amorphous ternary oxide containing indium and zinc in a mole ratio of 1 to 1, O atom (bonded to 2 In and 2 Zn; 2.99 Å from the defect) at an O vacancy (charge +2; the missing O was bonded to 3 In and 1 Zn; nearest metals Zn at 2.1 Å, In at 2.2 Å, In at 2.5 Å, In at 2.7 Å and Zn at 3.4 Å) by r2SCAN (remark: not checked against measurements; a learned potential made the glass; without the cell's charged background, about 0.2 eV higher per unit of positive charge; with the core hole its sign may differ) => initial-state O 1s binding-energy shift (relative to its element's mean in the defect-free film) 0.14 eV, initial-state O 1s binding-energy shift (relative to the same atom without the defect) 0.27 eV
NH3 on F-precovered Ir(111) (7.8 F/nm²), 1.03 nm² cell by rev-vdW-DF2 (remark: this method missed its lab check on clean surfaces) => adsorption energy (negative if bound) -2.72 eV, change in adsorption energy from the clean surface (positive if weaker) -1.42 eV
hydroxylated anatase TiO2(001) at a terminal OH coverage of 4.7 nm⁻², C atom (in C4H12N, which has no bond to the surface; bonded to 2 H, N and C) of reacted BuNH2 (turned into C4H12N (with H from the slab, with no bond to the surface)), coverage 0.78 per nm² by r2SCAN ΔSCF on r2SCAN+rVV10 geometries (remark: the real surface's full reconstruction is left out; other products may be lower) => core-level C 1s binding energy (from the vacuum level of the adsorbate-free surface, calibrated to one measured line) 292.21 eV
amorphous InGaZnO4 (cooled at 270 K/ps), O atom (bonded to 1 In, 1 Ga and 2 Zn; 3.72 Å from the defect) at interstitial H (charge +1; as a hydroxyl; nearest metals Zn at 2.4 Å, Zn at 2.5 Å, Zn at 2.6 Å, Ga at 2.6 Å and In at 2.6 Å) by LAK on r2SCAN geometries (remark: such values missed their lab check; a learned potential made the glass) => quadrupole coupling C_Q of ¹⁷O 2.70 MHz
surface decomposition of SiI2OH* to SiIOH* + I* on the Si termination of tetragonal-phase MoSi2(112) by harmonic transition-state theory on r2SCAN+rVV10//rev-vdW-DF2 (remark: the same calculation in rev-vdW-DF2 missed its lab check on barriers) => log10 of the forward rate constant in s⁻¹ (200 °C) 10.4, log10 of the forward rate constant in s⁻¹ (300 °C) 10.8, log10 of the forward rate constant in s⁻¹ (400 °C) 11.0, log10 of the backward rate constant in s⁻¹ (300 °C, per site at unit coverages) 7.9
Σ61 (11 1 0)[001] symmetric tilt grain boundary in bcc W by r2SCAN (remark: this method missed its lab check) => grain boundary energy 1.795 J/m², excess volume per area 0.16 Å
α-cristobalite SiO2(101) with 4.9 single silanols per nm², O atom (in C2HO3Ru; bonded to H and Ru; accepting an H bond from O) of the adsorbed product of the step O-Ru(C5H5)(CO)2* + H2O → O-Ru(OH)(CO)2* + CpH (earlier: RuCpEt(CO)2 binds at O-H and loses Et as C2H6), coverage 0.61 per nm² by HSE06 ΔSCF on r2SCAN+rVV10 geometries (remark: not checked against measurements; the product may have lower forms) => core-level O 1s binding-energy shift (relative to O bonded to 2 H in gaseous H2O) -2.22 eV
the 180° domain wall on (11-20) in wurtzite Al0.958B0.042N, the armchair inversion boundary, one random arrangement of 240 sites by LDA on r2SCAN+rVV10 geometries (remark: not checked against measurements) => wall energy 320 mJ/m², mean barrier for the wall to move one step, held flat 274 mJ/m²
otherwise clean Si(001) 2×1 surface with one Ga atom in the nearest equivalent outermost-layer site not bonded to the site, reaction Cl* + H* → HCl(g) (recombinative desorption) at neighbouring atoms of two dimers in one row (Si-Cl and Si-H), 2.36 nm² cell by r2SCAN+rVV10 (remark: this method missed its lab check on barriers; the saddle may be that of another motion) => activation barrier 2.53 eV, reverse barrier (from the adsorbed products) 0.11 eV, overall barrier (largest rise from any state to a later one, desorption included) 2.80 eV
slab model of the orthorhombic Pca21 HfO2 (010) surface (free-standing, 12 cation layers), polar axis c, bare by r2SCAN+rVV10 (remark: the same calculation in HSE06 missed its lab check; the k-mesh can miss a band edge) => ionisation energy (from the bulk band edge, mean of both faces) 7.75 eV
bare Cu(111), reaction [C6H3N3]H* + RuO4 → [C6H3N3]ORuO2(OH)* at a full inhibitor layer of benzotriazole (bound by benzotriazole → C6H4N3* + ½ H2; 4.7 per nm²), 1.48 nm² cell by r2SCAN+rVV10 (remark: not checked against measurements; from a constrained structure, not a true saddle; the adsorbed precursor is ionized, so this holds only at about one per cell) => activation barrier (from the adsorbed state) 0.82 eV
anatase TiO2, (001) film clamped to the lattice of LaNiO3, space group I41/amd by HSE06 on r2SCAN+rVV10 geometries (remark: not checked against measurements) => theoretical band gap 3.61 eV